First-principles data

Compound  System  Functional  Remark  Result
splitting of surface-bound WI into adsorbed tungsten and iodine atoms on Si-terminated tetragonal WSi2(112)  -  RPBE//rev-vdW-DF2  this method puts whole depositions too far uphill  energy change of the surface reaction, each species adsorbed on its own 1.04 eV
hexafluorobutadiene adsorbed on fluorinated monoclinic ZrO2(-111), with 18.0 F per nm²  coverage 0.75 per nm², intact  HSE06-D3//r2SCAN+rVV10  not checked against measurements; the surface is metastable, as it has a lower form  adsorption energy E_ads (negative = exothermic) -0.53 eV